Simulation summary

Task: estimate the HSE06 result for cubic CsPaO3 in Pm-3m.
Answer: calculated electronic band gap 4.77 eV

Task: estimate the r2SCAN result for PdF4 in I41md.
Answer: calculated electronic band gap 1.29 eV

Task: estimate the r2SCAN result for CuZr2S4 in Fd-3m.
Answer: calculated electronic band gap 0.00 eV

Q: What does PBEsol give for monoclinic Ag9Au2Sb in C2/m?
A: The calculated electronic band gap is 0.00 eV.

Task: estimate the r²SCAN+rVV10 result for Zn2GeSe4 in I-42m.
Answer: calculated electronic band gap 1.99 eV

Q: What does HSE06 give for orthorhombic Pr2SnO2S3 in Pnma (remark: 4f levels left out)?
A: The calculated electronic band gap is 2.87 eV.

Q: What does DD-RSH-CAM with spin-orbit coupling give for tetragonal CsLiCl2 in P4/nmm?
A: The calculated electronic band gap is 8.80 eV.

Task: estimate the HSE06 result for RbTmO2 in R-3m (remark: 4f levels left out).
Answer: calculated electronic band gap 5.15 eV